formula & space group & theory & incompressibility [GPa] \\
\hline
SnSiO4 & Cmmm, orthorhombic & DFT-LDA & 259 \\
RuCuAl & P4/nmm, tetragonal & GGA-PBEsol & 194 \\
CsRbLi4BiSb & Pmm2 & GGA-PBEsol & 16 \\
NbOIBr2 & C2, monoclinic & SevenNet-l3i5+D3(BJ) (machine-learned potential) & 17 \\
Cd5ZnTeS3Se2 & Cm, monoclinic & PET-OMat-S (machine-learned potential) & 47 \\
PdInO2 & P63/mmc, hexagonal & GGA-PBEsol & 143 \\
SnGeSb2S5 & R3m, rhombohedral & rVV10 & 37 \\
Hf2V3Mn & R-3m & PET-OMat-S (machine-learned potential) & 154 \\
Ti5Ir & Cmmm, orthorhombic & PET-OMAD-S (machine-learned potential) & 126 \\
Be3CdZn3Se7 & R3m, rhombohedral & PET-OMAD-S (machine-learned potential) & 65 \\
Ta2ZnC & R3m, rhombohedral & PET-OMat-S (machine-learned potential) & 161 \\
CuGa3P2S2 & P-4m2, tetragonal & GGA-PBEsol & 86 \\
Hg4SSe2Te & C2/m, monoclinic & PET-OMAD-S (machine-learned potential) & 65 \\
Cu5Pb & R32 & GGA-PBEsol & 126 \\
SiGe3O8 & C2 & r²SCAN & 19 \\
Sc2TiB6 & P6/mmm, hexagonal & r²SCAN & 214 \\
Cd2Ni3Si & R-3m, rhombohedral & GGA-PBEsol & 158 \\
LuYO3 & P21/m & HSE & 71 \\
HgHf2Ti & P4/mmm, tetragonal & GGA-PBEsol & 120 \\
MoNi3 & Pm-3n & GGA-PBEsol & 253 \\
Ba4Hf3PbO12 & P4/mmm, tetragonal & GGA-PBEsol & 156 \\
Ag2ZrCl6 & R-3, rhombohedral & HSE06+D3(BJ) & 23 \\
Rb2LiRhBr6 & P-3m1, trigonal & SevenNet-0+D3(BJ) (machine-learned potential) & 14 \\
CuIn3As2Se2 & P-4m2, tetragonal & GGA-PBEsol & 59 \\